DFT results

formula & symmetry & system & method & result \\
\hline
Zr4Cu3PdAl4 & P2/m & - & HSE06 & magnetic moment 0.37 μB per atom \\
InCrO2 & R-3m & +1.5% biaxial strain in the (11-20) plane, other dimensions held & PBEsol & density of states within about 0.2 eV of the Fermi level 0.388 states/eV per atom; mean Fermi velocity 2.614 10⁵ m/s; largest spin moment on one atom 2.460 μB; energy relative to the unstrained cell 5.527 meV/atom; mean in-plane stress, positive in tension 4.361 GPa \\
CaLaAuCu & F-43m & - & PBEsol & phonon-limited resistivity at 300 K 29.1 μΩ cm \\
CuAg2Pd & #139 & - & PBEsol & lowest optical phonon at the zone centre (negative if imaginary) 123.5 cm⁻¹ \\